Calculated properties

With ωB97X-D3(BJ), we obtain for the gas-phase ligand exchange Cu(dmap)2 + Al(CH3)2Cl → Cu(dmap)Cl + Al(dmap)(CH3)2 (dmap: 1-dimethylamino-2-propoxide) a d(Cu-O) for the reacting bond of reactant 1 of 1.88 Å, a Mayer's bond order for the reacting copper-oxygen bond in the first-listed reactant of 1.17, an atomic charge of Cu in the first reactant from Hirshfeld population analysis of 0.57 e, a R_Al–Cl (reacting bond in reactant 2) of 2.11 Å, a MBO of the reacting Al–Cl bond in reactant 2 of 1.14 and a Hirshfeld charge on Al in the second reactant of 0.58 e.
With LAK on r2SCAN geometries, we obtain for wurtzite-structure CdS (P6₃mc) with an Al concentration of 1.2×10²¹ cm⁻³, i.e. 6.25% of the Cd replaced (neutral dopant repeated periodically, cell clamped at the dopant-free r2SCAN+rVV10 lattice, SO coupling ignored) (remark: the same calculation in HSE06 missed its lab check) a calculated ΔE_g (undoped host, same electron density, jellium background) of -0.003 eV, a shift of the absorption edge to higher energy in the dopant-free host with the same number of extra electrons in jellium of 1.518 eV, a m*_opt (undoped host + jellium, same electron concentration) of 0.509 mₑ and a Drude plasma frequency of the pristine host with the same electron concentration and a uniform compensating background of 1.84 eV.
With transition-state theory on RPBE with PBEsol's prefactor, we obtain for a single hafnium adatom at a close-packed step of Nb(110) (remark: the same calculation in r2SCAN+rVV10 missed its lab check on barriers; the slab's magnetism may be an artefact) a jump rate per path over the step edge to the lower terrace at 25 °C of 2.5e-11 s⁻¹, a jump rate per path over the step edge to the lower terrace at 100 °C of 9.3e-07 s⁻¹, a jump rate per path over the step edge to the lower terrace at 250 °C of 0.15 s⁻¹ and a jump rate per path over the step edge to the lower terrace at 400 °C of 120 s⁻¹.
With r2SCAN+rVV10, we obtain for a C atom (in C9H21O3Ti; bonded to 3 H and C; one of 6 alike) of the adsorbed product of the step O-H* + Ti(OiPr)4 → O-Ti(OiPr)3* + iPrOH on OH-terminated bixbyite In2O3(111) with a bridging OH density of 3.4 nm⁻² (θ = 0.56 nm⁻²) (remark: the product may have lower forms) a carbon–hydrogen bond length of 1.09 Å, a carbon–carbon bond length of 1.52 Å and a perpendicular height above the outermost heavy atom of the adsorbate-free substrate of 2.5 Å.
With r2SCAN on r2SCAN+rVV10 geometries, we obtain for an S atom (bonded to H and C, and to Al of the surface; donating an H bond to F) of intact adsorbed EtSH on F/AlN(0001) at θ = 0.75 F per surface Al (θ = 1.00 nm⁻²) (remark: the slab has an unscreened polarization field; a bond of the surface opens) a S Bader charge (ground state) of -0.22 e, a Bader charge of S with the core hole (hole charge included) of -0.18 e and a ΔN_Bader of the adsorbate (core-hole state minus ground state, overestimates charge transfer) of 0.21.
Calculations on substitutional P on the Ge site next to substitutional P on the Si site in zinc-blende SiGe (#216) (an ordered alloy, charge +1, spin 1/2, about C3v symmetry, nucleus: Ge with 1 P at 2.38 Å and 3 Si at 2.39 to 2.41 Å, 2.38 Å from the atom with the most spin, mean of 3 alike) with r2SCAN on HSE06 geometries yield a site spin magnetisation (Voronoi-cell integration) of 0.020 electrons.
With r2SCAN+rVV10, we obtain for the ligand transfer F* + BCl3 → Cl* + BFCl2, which hands Cl to a top Sn atom (originally bonded to 6 F; already with 2 Cl in place of as many F) on SnF4 surface with (001) orientation (simulation cell with a 1.65 nm² cross-section parallel to the surface) a difference in zero-point energy between the transition state and the adsorbed state (TS minus adsorbed) of 0.01 eV, a zero-point energy correction to the transition-state energy, relative to the separated reactants of 0.03 eV and a zero-point vibrational energy correction to the adsorption energy before reaction of 0.01 eV.
Calculations on Tl on Si's site at the Lomer edge dislocation in Si (#227) (Burgers vector 1/2⟨110⟩, line along ⟨110⟩, glide plane (001), core structure: 5/7 ring, one defect per 15.4 Å of line) with r2SCAN meta-GGA (remark: the crystal between the cell's cores is strongly sheared) yield a nearest-neighbor distance of Tl at the dislocation core, charge state -1 of 2.63 Å, a Loewdin partial charge of the thallium atom at the dislocation core, for overall defect charge -1 of -0.18 e, a distance of the lowest-energy site from the dislocation core centre, charge state -1 of 3.0 Å and an excess Voronoi volume, in the undecorated dislocation core, of the lowest-energy site for defect charge -1 of 20.7 %.
With RPBE on r2SCAN geometries, we obtain for a substitutional Li atom in Al (#225) (remark: not checked against measurements) a dissolution energy of Li, referenced to bulk Li of -0.37 eV.
With B2GP-PLYP-D3(BJ)//ωB97X-D3(BJ), we obtain for the gas-phase dissociation CoFCl(tmeda) → CoF(tmeda) + Cl (tmeda: tetramethylethylenediamine) (remark: not checked against measurements; spin-contaminated) a BDE at 0 K of 4.77 eV.
Calculations on an additional lithium atom in the amorphous GeS2 matrix (q = 0, mean over supercells) with HSE06 on r2SCAN geometries (remark: not checked against measurements; a learned potential made the glass; charge or spin leaves the guest in some cells; the guest binds to a flaw of the glass in some cells; the glass settles at the lowest site, which raises the barrier) yield an E_m for migration 10 Å away from the lowest-energy site of 0.61 eV.
With ωB97X-D3(BJ), we obtain for gaseous Cr(C2Me2)(CO)4⁺ (doublet, cation of: (2-butyne)tetracarbonylchromium) a lowest CO ligand spin population (Hirshfeld) of 0.01 and a maximum Hirshfeld spin on an individual carbonyl ligand of 0.08.
Calculations on the reaction Ga-N-H* + BCl3 → Ga-N-BCl2* + HCl (next cycle's ligand exchange; following N-H* + GaMe3 → N-GaMe2* + CH4 and then N-GaMe2* + NH3 → N-GaMe(NH2)* + CH4 and then N-GaMe(NH2)* + NH3 → N-Ga(NH2)2* + CH4; the grafted Ga is bonded to one N and one NH2 of the surface) on (0001)-oriented beta-Si3N4 with surface concentrations of 6.0 NH2/nm2 and 6.0 NH/nm2 (calculated in a cell of 1.50 square nanometers) with r2SCAN+rVV10 (remark: not checked against measurements) yield a ΔE_ads of the pre-reaction complex (negative when bound) of -2.22 eV, an E(separated products) − E(separated reactants) of -0.71 eV, an E(separated products) − E(separated reactants) at the best site found of -0.93 eV, a ΔE_rxn from separated reactants to products still adsorbed on the surface of -1.38 eV and an energy of desorption of the volatile reaction product of 0.67 eV.
Calculations on the aqueous oxidation of the Ge-H bond of GeH(SiH3)2-H (a SiGe cluster model) by H2O2 with NH3 (+3 explicit H2O, [preassociated etchant] = 1 M, one-step oxidation) with r2SCAN-D4/SMD//B3LYP-D4 (remark: this method missed its lab check; the change with temperature is unreliable; B3LYP-D4 and ωB97M-V disagree, so the saddle may be misplaced; ωB97M-V's barriers for Ge and SiGe are far above those from measured etch rates) yield a log10 of the Eyring rate constant per bond (s⁻¹) at 80 °C and 1 M preassociated etchant of -3.2.
Calculations on CoCp2 adsorbed on bare Ta(110) (not dissociated, surface concentration 0.81E14 cm-2) with r2SCAN+rVV10 (remark: partly dissociated, with a bond stretched by over 18%; at best metastable, as a reacted form is lower in r2SCAN+rVV10) yield an E_def(surface) of 0.54 eV, an adsorbate contribution to the deformation energy of 9.97 eV, an interaction energy (E_int) of the distorted fragments, adsorbate and surface of -16.20 eV and an E_c^nl contribution to E_ads of -1.12 eV.
With r2SCAN on HSE06 geometries, we obtain for substitutional P on the N site next to the Be interstitial in wurtzite GaN (charge +1, spin 1/2, about Cs symmetry, nucleus: N with 4 Ga at 1.93 to 1.95 Å, 2.89 Å from the atom with the most spin) (remark: this charge is never the stable one) an e²Qq/h (¹⁴N) of -0.15 MHz and a site spin magnetisation (Voronoi-cell integration) of 0.072 electrons.
With r2SCAN meta-GGA, we obtain for Pt on Ti's site in rutile TiO2 (P42/mnm) (net spin 1 μB at charge +1 and 0 μB at charge 0) (remark: depends on the cell's size; the host also self-traps holes; from an extrapolated curve; such barriers missed their lab check, and real ones can be far lower) a hole capture barrier from Marcus theory (initial charge state 0) of 0.05 eV.
Calculations on the aqueous cleavage of the Si-Si bond of Si(SiH3)F2-SiH3 (a cluster model of silicon) by OH⁻ (4 further explicit waters, etchant at 1 mol/L, associative path) with ωB97M-V/C-PCM//B3LYP-D4 (remark: this method missed its lab check) yield a Gibbs free energy of the reactant complex relative to the separated reactants at 25 °C of 15.1 kJ/mol, a ΔG_TS1 vs. isolated reactants (Si–O bond making plus 2 H transfers, T = 25 °C) of 25.4 kJ/mol, a G(adduct intermediate) − G(separated reactants) at 25 °C of -58.6 kJ/mol, a ΔG(separated reactants → TS2) at 25 °C (H transfer with Si–Si bond breaking) of -16.4 kJ/mol and a relative Gibbs energy of the post-reaction complex (25 °C, separated reactants as zero) of -172.0 kJ/mol.
Calculations on the dissociation of adsorbed MoOF4 into adsorbed MoF4 and O on CO-precovered Mo(110) (10.7 CO per nm²) (1.12 nm² of surface per periodic cell) with rev-vdW-DF2 (remark: this method missed its lab check on clean surfaces' barriers; a ligand has nearly left the adsorbed molecule; the barrier may be far too high, as the path may not begin at the reactant's lowest pose; the saddle has no imaginary mode on a rigid slab) yield an activation barrier relative to the adsorbed reactant of 0.64 eV.
Calculations on Ti on Zr's site next to interstitial O in monoclinic ZrO2 (P21/c) (charge +1, spin 1/2, about C1 symmetry) with PBEsol on HSE06 geometries yield a total oxygen spin population of 1.02 electrons, a total titanium spin population of -0.01 electrons and a total zirconium spin population of -0.01 electrons.
With r2SCAN on HSE06 geometries, we obtain for Ca on Hf's site next to a vacancy of O in monoclinic HfO2 (P21/c) (charge +1, spin 1/2, on the O site with 3 Hf at a mean 2.08 Å, about C1 symmetry, nucleus: O with 2 Hf at 2.12 to 2.23 Å and 1 Ca at 2.26 Å, with the most spin) (remark: this charge is never the stable one) a quadrupolar coupling constant χ of oxygen-17 of -12.7 MHz and a site spin magnetisation (Voronoi-cell integration) of 0.728 electrons.
Calculations on interstitial W in cubic Sc2O3 (Ia-3) (in the growth that favours it most, with chemical potentials relative to the elements of 0 eV for W) with r2SCAN with HSE06 band edges (remark: a lower state may be missing; an unsure finite-size correction; not checked against measurements) yield a defect formation energy of the +6 charge state for E_F at the valence band edge of -9.26 eV, a defect formation energy of the +5 charge state for E_F at the valence band edge of -7.79 eV, a defect formation energy of the +4 charge state for E_F at the valence band edge of -5.95 eV and a defect formation energy of the +3 charge state for E_F at the valence band edge of -3.63 eV.
With DFT (PBEsol), we obtain for the band of the symmetric C-H stretch of CH3 bonded to Ir (one mode per cell) at the reacting site before the step Me* + H* → CH4 (earlier: CH4 dissociates at a bond to H) on bare iridium (111) substrate (cell covering 1.0 square nanometres) (remark: such values missed their lab check in r2SCAN+rVV10) a harmonic normal-mode frequency of 2934 cm-1.
Calculations on atomic F adsorbed on bare diamond(100), with symmetric dimers (2×1) (θ = 0.99 nm⁻²) with r2SCAN+rVV10 yield an E_def(surface) of 0.34 eV and an interaction energy (E_int) of the distorted fragments, adsorbate and surface of -4.91 eV.
Calculations on substitutional Be on the Ga site next to substitutional Fe on the Ga site in β-Ga2O3 (#12) (global-minimum configuration found for each charge state) with HSE06 hybrid DFT (remark: not checked against measurements) yield a (0/-1) defect level above the top of the valence band of 1.30 eV, a pressure dependence of the (0/-1) level above E_V, d(E_T − E_V)/dP of 4 meV/GPa and a pressure coefficient of E_C − ε(0/-1) of 42 meV/GPa.
Calculations on the recoil ejection of WCl from the surface of initially bare W(110), then modified (added Cl: 3.5 per nm²) (kick along the outward normal to the group WCl as a whole with ligands that it shared with its neighbours, which has 10 W-W and 2 Cl-W bonds to the surface and whose W lies 1.91 Å below the highest atom, 0.85 nm² cell at 0 K, one trajectory after a recoil of 12.74 eV) with r2SCAN molecular dynamics yield a rise in potential energy 16.14 fs into the simulation of 1.34 eV, a rise in potential energy 33.46 fs into the simulation of 2.97 eV, a rise in potential energy 52.17 fs into the simulation of 4.62 eV, a rise in potential energy 71.94 fs into the simulation of 6.40 eV, a rise in potential energy 94.35 fs into the simulation of 7.54 eV and a rise in potential energy 124.47 fs into the simulation of 9.31 eV.
Calculations on interstitial H at the As core of the perfect 60° dislocation in GaAs (F-43m) (Burgers vector 1/2⟨110⟩, line along ⟨110⟩, glide plane (111), core structure: glide set, with a 5/7 ring and a single period, one defect per 16.0 Å of line) with HSE06 on r2SCAN geometries (remark: the same calculation in r2SCAN missed its lab check in Si; includes the potential of a charged line, which depends on the cell) yield a dislocation binding energy of the defect with charge +1, positive if attractive of 1.40 eV.
Calculations on a Zn atom (bonded to 4 O; 3.23 Å from the defect) at an O vacancy holding two H (charge +2; as one H on metal and a hydroxyl; the missing O was bonded to 1 Ga and 2 Zn; nearest metals Ga at 1.7 Å, Zn at 2.1 Å, Zn at 2.1 Å, Zn at 2.9 Å and Zn at 3.8 Å) in a-GaZnO (Ga:Zn = 1:1) with r2SCAN meta-GGA (remark: such values missed their lab check; a learned potential made the glass; the sign means little, as η is near 1) yield a zinc-67 quadrupolar coupling C_Q of 29.2 MHz and a η (EFG) of 0.95.
With r2SCAN ΔSCF on r2SCAN+rVV10 geometries, we obtain for a surface Si atom (bonded to 2 Si and 3 Ti, and to C of the adsorbate; level with the adsorbate-free surface's top heavy atom) beside intact adsorbed COS on pristine (001) facet of C54-type TiSi2 (θ = 0.64 nm⁻²) (remark: its lab check passed, but had no case like this; the thin slab distorts; the surface is metastable, as it has a lower form; partly dissociated, with a bond stretched by over 18%) a Si 2p3/2 binding energy (referenced to the Fermi level, calibrated to one measured line) of 99.39 eV, a Si 2p3/2 chemical shift referenced to the substrate's own Si 2p3/2 line of 0.42 eV, an initial-state contribution to the substrate-referenced silicon 2p3/2 binding-energy shift of 0.41 eV and a core-hole screening contribution to the Si 2p3/2 BE shift relative to the substrate signal of 0.01 eV.
With r2SCAN meta-GGA, we obtain for B trapped at a vacancy of Mo in Mo3Al (#223) (11 Mo and 1 Al around B, with one Al hop giving V_Al + Al_Mo) a d_min(B-Mo) of 2.64 Å, a d_min(B-Al) of 2.76 Å and a d(B–V_Al) with the vacancy at the nearest ideal Al site of 0.07 Å.
With HSE06 ΔSCF on r2SCAN geometries, we obtain for an In atom (neighbours O at 2.07, 2.11, 2.12 and 2.14 Å; H at 1.88 Å; nearest metal Ga at 3.04 Å; 1.88 Å from the defect) at an O vacancy holding one H (charge +1; as H on metal; the missing O was bonded to 4 In; nearest metals In at 2.0 Å, In at 2.2 Å, In at 2.4 Å, In at 2.6 Å and In at 3.3 Å) in a-InGaO (In:Ga = 3:1) (remark: not checked against measurements; a learned potential made the glass; without the cell's charged background, about 0.2 eV higher per unit of positive charge) a core-electron binding energy shift ΔCEBE of In 3d from the In mean in the defect-free film of 0.07 eV.
With PW6B95-D3(BJ)//ωB97X-D3(BJ), we obtain for the silylation channel of the gas-phase MoCl5 + Si2Cl6 reaction leading to Mo(SiCl3)Cl4 + SiCl4 (remark: not checked against measurements; an atom bridges the metal and another atom in the product) an enthalpy of reaction at 298 K of -48.3 kJ/mol.